Computed values

| crystal | space group | functional | result |
|---|---|---|---|
| C3H18N9O8Ta | Pc | r2SCAN+rVV10 | energy above hull 324 meV/atom; cohesive energy 4.12 eV/atom; density 2.18 g/cm³; formation energy with spin-orbit coupling -0.547 eV/atom |
| Sc6Au5Zn | Cmmm | r2SCAN | absorption of a small sphere in water (400 to 700 nm) 24 μm²/μm³; absorption of a small sphere in water (700 to 1350 nm) 9.2 μm²/μm³ |